Computed values

[DFT (r2SCAN)] hexagonal HfMoSi [P-62m]: N(E) within ~0.4 eV of EF = 0.829 states/eV per atom
[optB88-vdW] IrPd3Ge2Si2 [Pm]: N(E) within ~0.4 eV of EF = 0.268 states/eV per atom
[PET-OMat-S (machine-learned potential)] La3RuIn [P63/mmc]: compression modulus = 36 GPa
[hybrid DFT (HSE06)] hexagonal AlC4RuTi6 [P-6m2]: N(E) within ~0.4 eV of EF = 0.289 states/eV per atom
[DFT-PBEsol] CsRbAuP [Ama2], (010) surface, 19.0 Å film (remark: doubtful: the gap is so narrow that the bands may be crossed or inverted): calculated direct band gap = 0.022 eV
[DFT-PBEsol] CuGd, thin film exposing the (110) face, thickness t ≈ 12 Å: magnetic moment per atom = 3.58 μB/atom
[MGGAC] trigonal CNTi2 [P3m1]: N(E) within ~0.4 eV of EF = 0.298 states/eV per atom
[r2SCAN+rVV10] orthorhombic BaCo2S3 [Cmcm], As_S (4-fold site), site fraction 1/12 (remark: doubtful: it includes the strain energy of another functional's geometry): substitutional energy = 0.92 eV
[PET-OMat-S (machine-learned potential)] cubic B3CsH3 [Fm-3m], Cu_i^0, 28-atom host supercell, chemical potentials taken from the elemental phases: defect formation enthalpy ΔHf = 2.01 eV
[DFT (LDA)] monoclinic S9SeSn4Ti [Cm], 2D form, number of layers: 1: calculated band-gap energy = 0.16 eV
[r2SCAN+D3(BJ)] AlSCl [P3m1], sheet, 2 layers (remark: doubtful): electron affinity = 5.61 eV
[PBEsol+SOC] trigonal Ge2Mn9Si [P-3m1]: calculated band-gap energy = 0.00 eV